First-principles data

rev-vdW-DF2 predicts that MoO(acac)2(OH) adsorbed on Mo(110) (acac: acetylacetonate) (remark: some starts fell apart, so it may be short-lived) has a shortest bond from adsorbate Mo to surface Mo of 2.64 Å, a shortest bond from adsorbate C to surface Mo of 2.26 Å, a shortest bond from adsorbate H to surface Mo of 2.08 Å, a shortest bond from adsorbate O to surface Mo of 1.98 Å, a C-H bond length within the adsorbate of 1.15 Å and a longest C-C bond length within the adsorbate of 1.51 Å.
rev-vdW-DF2 predicts that MoO2(NH)Br adsorbed on Mo/N-terminated β-Mo2N(001) (remark: the program warned about an electronic state) has a shortest bond from adsorbate Mo to surface Mo of 2.72 Å, a shortest bond from adsorbate Br to surface Mo of 2.61 Å, a shortest bond from adsorbate N to surface Mo of 1.96 Å, a shortest bond from adsorbate O to surface Mo of 1.92 Å, a Mo-Br bond length within the adsorbate of 2.77 Å and a Mo-N bond length within the adsorbate of 1.98 Å.